Computed values

Compound	Space group	Method	Result
KSr₂Ir	R3̄m	r2SCAN+rVV10	atomic volume 44.8 Å³ per atom
Zr4Ru7As6	Im-3m	r²SCAN	density 9.39 g/cm³; energy relative to the most stable decomposition products -25 meV atom⁻¹; atomisation energy per atom 5.72 eV/atom; Fermi-level density of states 0.48 per eV per atom